Computed values

r²SCAN-D4//ωB97X-D3(BJ) run on the gas-phase dissociation SiI3 → SiI2 + I (remark: not checked against measurements) finished: bond dissociation energy at 0 K = 1.81 eV
transition-state theory on ωB97M-V//r²SCAN+rVV10 run on hydrogen-terminated 4H-SiC (0001) with bilayer-height steps, reaction SiH2(g) + H* → SiH3* (insertion in a surface bond) at a surface C atom at a step's edge, periodic surface cell, 2.62 nm² (remark: not checked against measurements; a barrierless path may exist; a structure isn't fully relaxed) finished: log10 of the rate of crossing the barrier in s⁻¹ (from the gas at 1 Torr, per free site, 1100 °C) = -0.2, log10 of the rate of crossing the barrier in s⁻¹ (from the gas at 1 Torr, per free site, 1350 °C) = 0.4, log10 of the rate of crossing the barrier in s⁻¹ (from the gas at 1 Torr, per free site, 1600 °C) = 0.8
r²SCAN+rVV10 run on Si₀.₅Ge₀.₅(100)-(2×1) surface, each dimer atom capped by one H, etch step (*Ge)(*GeH)(*Si)SiH + HF(g) → (*Ge)(*Si)SiHF + *GeH2 (HF breaking the Si-Ge dimer bond), four-coordinate silicon site, initial bond distances 1.49 Å to hydrogen, 2.36 Å to silicon, 2.40 and 2.45 Å to germanium, 1.22 nm² cell (remark: one random arrangement of the alloy) finished: Si-F distance at the transition state (a bond that the reaction forms) = 2.09 Å, Ge-H distance at the transition state (a bond that the reaction forms) = 2.05 Å, F-H distance at the transition state (a bond that the reaction breaks) = 1.01 Å, Si-Ge distance at the transition state (a bond that the reaction breaks) = 3.08 Å, lower bound on the transition state's imaginary frequency = 298 cm-1
LAK on r²SCAN geometries run on amorphous 1:3:2 indium-gallium-zinc oxide, O vacancy (charge +1; the missing O was bonded to 3 Ga; nearest metals Ga at 1.7 Å, Ga at 1.8 Å, Ga at 1.9 Å, Zn at 3.5 Å and Zn at 3.5 Å) (remark: not checked against measurements; a learned potential made the glass; this form is never the stable one in HSE06) finished: standard deviation of the whole ESR pattern from In, Ga and H hyperfine splittings = 47.4 mT, standard deviation of the whole ESR pattern from In, Ga and H hyperfine splittings (without the nucleus that adds most) = 23.1 mT, participation ratio of the spin (as a share of a cell of about 170 atoms) = 0.053
ωB97M-V/SMD//B3LYP-D4 with no outer waters run on aqueous conversion of [Cu(C6H4O2)2]²⁻ (square planar, doublet, ligand bound by 4 phenolic O) to [Cu(C6H4O2)(C6H5O2)(OH)]²⁻ (square planar, doublet, ligand bound by 3 phenolic O, protonated at phenolic O), balanced by liquid water; ligand, in any protonation state: catecholate (remark: not checked against measurements) finished: standard Gibbs energy change at 25 °C = 36.9 kJ/mol
r²SCAN+rVV10 run on NbN/GaN/NbN stack in short circuit ((0001)-oriented wurtzite film, Nb-terminated (111) electrodes), single-domain film of 8 cation layers, rocksalt NbN strained to the film lattice (remark: not checked against measurements) finished: lower principal strain of the electrode to fit the film (positive if tensile) = 2.2 %, higher principal strain of the electrode to fit the film (positive if tensile) = 2.2 %
r²SCAN+rVV10 run on rutile-type TiO₂ with 1 Al on the Ti sublattice and 1 Cl on the O sublattice per 8-formula-unit cell, lowest-energy configuration in the search, zero-stress geometry, symmetry Cm (remark: not checked against measurements) finished: share of O in the valence band edge = 0.92, share of Cl in the valence band edge = 0.07, share of Ti in the conduction band edge = 0.91, share of O in the conduction band edge = 0.08
PBEsol + non-self-consistent spin-orbit coupling on rescaled r²SCAN geometries run on MoP [P-6m2], free-standing 0.84 nm thick (10-10) film, 6 atomic layers, unlike faces with the top one P-terminated, 300 K, current along [0001] (remark: not checked against measurements) finished: ballistic conductance per width (Fermi level shifted by -0.2 eV) = 8.70 G₀/nm, ballistic conductance per width (Fermi level shifted by -0.1 eV) = 9.70 G₀/nm, ballistic conductance per width (Fermi level shifted by +0.1 eV) = 7.35 G₀/nm, ballistic conductance per width (Fermi level shifted by +0.2 eV) = 5.91 G₀/nm